DFT results

Calculations on Mn<sub>2</sub>SSe (No. 166) (FM ordering) with r2SCAN yield an electronic density of states near the Fermi level (within about 0.4 eV) of 0.229 states/eV per atom, a near-E<sub>F</sub> spin polarization of 17.19 % and a maximum local spin moment of 4.366 μB.
Calculations on intermetallic AuCu<sub>5</sub>Sn<sub>6</sub> (No. 164) with PBEsol yield an electronic density of states near the Fermi level (within about 0.4 eV) of 0.320 states/eV per atom.
Calculations on NbW<sub>3</sub>S<sub>7</sub>Se (No. 6) (biaxial ε<sub>∥</sub> = -1%, (001) plane) with GFN1-xTB (tight binding) (remark: doubtful: the average over energy may be far from the value at the Fermi level itself, and can even change the other way) yield an electronic density of states near the Fermi level (within about 0.4 eV) of 0.323 states/eV per atom.
With PBEsol, we obtain for thiospinel CoNi<sub>2</sub>S<sub>4</sub> an electronic density of states near the Fermi level (within about 0.4 eV) of 0.507 states/eV per atom.